ordered ZrSe0.75Te1.25 [Pm, monoclinic], 2D form, 1 layer; r2SCAN+SOC; mean density of states in a window of roughly ±0.2 eV centred on E_F 0.126 states/eV per atom
Sc-Cu-In compound Sc2Cu2In [P4/mbm, tetragonal], (1 0 0) facet, 10.7 Å film; SCAN+rVV10; mean density of states in a window of roughly ±0.2 eV centred on E_F 0.860 states/eV per atom
CaIrO3, (001) film, about 10 Å thick, with Se for the outermost O; DFT (PBEsol); mean density of states in a window of roughly ±0.2 eV centred on E_F 0.560 states/eV per atom; spin polarization ratio near the Fermi energy -3.79 %; highest spin moment of any atom 0.121 Bohr magnetons
U-Pt compound UPt [R-3m, rhombohedral], (11-20) facet, 5.7 Å film; DFT (PBEsol); mean density of states in a window of roughly ±0.2 eV centred on E_F 2.294 states/eV per atom; spin polarization ratio near the Fermi energy 38.08 %; highest spin moment of any atom 1.513 Bohr magnetons
ordered Hf0.5Ti0.5N [C2/m, monoclinic], (1 0 0) facet, 4.6 Å film; DFT-LDA; mean density of states in a window of roughly ±0.2 eV centred on E_F 0.706 states/eV per atom
In5Sn2 [C2/m]; MS-B86bl (remark: doubtful); mean density of states in a window of roughly ±0.2 eV centred on E_F 0.432 states/eV per atom
Mg-Ru-Ir-Sn compound MgRuIrSn [F-43m, cubic], (1 1 0) facet, 6.7 Å film; DFT-LDA; mean density of states in a window of roughly ±0.2 eV centred on E_F 0.902 states/eV per atom
Zr5TiZn4 [P4/mmm], (110) surface, 4.6 Å film; HSE12; mean density of states in a window of roughly ±0.2 eV centred on E_F 0.501 states/eV per atom
Ni-Al compound NiAl2 [I4/mmm, tetragonal], (1 0 0) facet, 6.0 Å film; r2SCAN meta-GGA (remark: doubtful); mean density of states in a window of roughly ±0.2 eV centred on E_F 0.611 states/eV per atom
AgIn4 [I4/m], (110) surface, 14.6 Å film; DFT (PBEsol) (remark: doubtful: the k-mesh, or the interpolation on it, may be too coarse); mean density of states in a window of roughly ±0.2 eV centred on E_F 0.464 states/eV per atom
Ti-Ta-Sn compound TiTaSn, (001)-oriented film, about 7 Å thick; DFT (PBEsol); mean density of states in a window of roughly ±0.2 eV centred on E_F 0.737 states/eV per atom
C54 titanium disilicide [Fddd, orthorhombic], (1 1 0) facet, 6.2 Å film; HSE06 hybrid DFT; mean density of states in a window of roughly ±0.2 eV centred on E_F 0.294 states/eV per atom
Ti-Mo-Ir compound Ti4MoIr5 [P4/mmm, tetragonal], (1 1 0) facet, 6.1 Å film; r2SCAN meta-GGA; mean density of states in a window of roughly ±0.2 eV centred on E_F 0.863 states/eV per atom
Sc-Pd-Cu compound ScPd2Cu, (100)-oriented film, about 10 Å thick ({110} on the underlying tetragonal axes), with Ag for the outermost Cu; DFT (PBEsol); mean density of states in a window of roughly ±0.2 eV centred on E_F 0.441 states/eV per atom
Ag-Cu compound Ag5Cu3 [R3m, rhombohedral]; DFT (PBEsol); mean density of states in a window of roughly ±0.2 eV centred on E_F 0.279 states/eV per atom; modulus of rigidity (Hill average) 36.94 GPa; polycrystalline Young's modulus (Hill) 101.3 GPa; elastic stiffness constant C11 192.1 GPa; elastic stiffness constant C12 107.1 GPa; elastic stiffness constant C13 94.96 GPa
titanium gold indium carbide (Ti4AuInC2) [P-6m2, hexagonal]; DFT (PBEsol); mean density of states in a window of roughly ±0.2 eV centred on E_F 0.674 states/eV per atom; modulus of rigidity (Hill average) 78.27 GPa; polycrystalline Young's modulus (Hill) 201.0 GPa; elastic stiffness constant C11 275.9 GPa; elastic stiffness constant C12 112.8 GPa; elastic stiffness constant C13 82.77 GPa
Sc-Zr-Au compound Sc5ZrAu4 [P4/mmm, tetragonal], (1 1 0) facet, 9.3 Å film; r2SCAN+D3(BJ); mean density of states in a window of roughly ±0.2 eV centred on E_F 0.898 states/eV per atom
Zr4Sb2AsP [P-3m1]; HSE06 hybrid DFT; mean density of states in a window of roughly ±0.2 eV centred on E_F 0.194 states/eV per atom
Sc-Ru-Au compound Sc5Ru4Au [P4/mmm, tetragonal], (1 0 1) facet, 9.4 Å film; HSE12; mean density of states in a window of roughly ±0.2 eV centred on E_F 0.401 states/eV per atom
Sr-Pd-Ga compound SrPd2Ga [P63/mmc, hexagonal], (10-10) facet, 7.5 Å film; r2SCAN+SOC (remark: doubtful); mean density of states in a window of roughly ±0.2 eV centred on E_F 0.289 states/eV per atom
Zn2SnAs3 [Cc], (010) surface, 6.1 Å film; DFT-LDA; mean density of states in a window of roughly ±0.2 eV centred on E_F 0.876 states/eV per atom
V-W-Fe compound VWFe2, (110)-oriented film, about 8 Å thick, with Ru for the outermost Fe; r2SCAN meta-GGA; mean density of states in a window of roughly ±0.2 eV centred on E_F 0.727 states/eV per atom
titanium nickel antimonide (TiNiSb) [F-43m, cubic], (1 1 0) facet, 12.5 Å film; r2SCAN meta-GGA; mean density of states in a window of roughly ±0.2 eV centred on E_F 0.626 states/eV per atom
Nb-Mo compound NbMo4 [I4/m, tetragonal], (1 0 0) facet, 10.6 Å film; DFT (PBEsol); mean density of states in a window of roughly ±0.2 eV centred on E_F 0.925 states/eV per atom
Hf2V2C3 [C2/m], (001) surface, 10.0 Å film; r2SCAN meta-GGA; mean density of states in a window of roughly ±0.2 eV centred on E_F 0.450 states/eV per atom; spin polarization ratio near the Fermi energy 37.55 %; highest spin moment of any atom 1.196 Bohr magnetons
CaLaSi2 [Cmcm], (001) surface, 16.4 Å film; r2SCAN meta-GGA; mean density of states in a window of roughly ±0.2 eV centred on E_F 0.471 states/eV per atom
uranium dibismuthide [P4/nmm, tetragonal], (1 0 0) facet, 11.0 Å film; DFT-LDA (remark: not the ground state); mean density of states in a window of roughly ±0.2 eV centred on E_F 3.454 states/eV per atom; spin polarization ratio near the Fermi energy 84.96 %; highest spin moment of any atom 2.210 Bohr magnetons
MoSi2-type PdTi2 [I4/mmm, tetragonal], (1 0 1) facet, 11.8 Å film; r2SCAN meta-GGA; mean density of states in a window of roughly ±0.2 eV centred on E_F 0.927 states/eV per atom
Sc-Cu-Sn compound Sc2Cu2Sn [Cmmm, orthorhombic]; HSE06 hybrid DFT; mean density of states in a window of roughly ±0.2 eV centred on E_F 0.574 states/eV per atom
Ni-Sn compound Ni2Sn3 [P63/mmc, hexagonal], (0001) facet, 12.4 Å film; DFT (PBEsol) (remark: doubtful); mean density of states in a window of roughly ±0.2 eV centred on E_F 0.492 states/eV per atom
Pd3Ti3Ge2Si [P-62m, hexagonal], (10-10) facet, 11.3 Å film; AM05; mean density of states in a window of roughly ±0.2 eV centred on E_F 0.869 states/eV per atom
Pt-Ag compound Pt5Ag4 [I4/mmm, tetragonal]; r2SCAN meta-GGA; mean density of states in a window of roughly ±0.2 eV centred on E_F 0.527 states/eV per atom